Simulation summary

According to SevenNet-l3i5 (machine-learned potential), the (010) surface of KNaTl2O2 in Cm (7.1 Å film) has an E_surf of 0.2 J/m². According to r²SCAN, a substitutional titanium impurity at the manganese site (TiMn) (site 2 of 2) in CrMn3S6 in R-3, No. 148 (1 of 9 replaced) has a ΔE_sub of -2.0 eV. At the r²SCAN level, a (111) slab of Cs2BiF6 in Fm-3m, No. 225 (10.7 Å slab) shows a computed VBM–CBM gap of 0.0 eV. According to DD-RSH-CAM, ordered In0.25Al0.75P0.5As0.5 in Amm2, No. 38 has a computed widest band gap in the vicinity of the Fermi level of 1.629 eV and a computed energy gap between occupied and unoccupied states of 1.629 eV. At the HSE06 level, Ag2HgGeS3Te in Cm, No. 8 shows a cell parameter a of 8.335 Å, a lattice parameter b of 8.087 Å, a lattice parameter c of 7.242 Å, a volumetric mass density of 5.845 g/cc, a ⟨dNN⟩ of 2.404 Å and a lattice parameter β (conventional cell) of 123.9 deg. At the r²SCAN level, IrCu in C2/m, No. 12 shows a heat of formation of 0.1 eV atom⁻¹. At the MACE-MPA-0 (machine-learned potential) level, NbPtCu in P-6m2, No. 187 (remark: without LO-TO splitting) shows a highest phonon wavenumber at q = 0 (without LO–TO splitting) of 229 cm⁻¹. At the r²SCAN level, a neutral carbon interstitial (C_i) in Sc4Ni5Zn in P4/mmm, No. 123 (periodic cell with 40 atoms) (remark: doubtful: the cells may differ in a second way, such as a distortion that only some of them made, so their differences needn't come from the stated change) shows a density of states within about 0.4 eV of the Fermi energy of 0.564 states/eV per atom.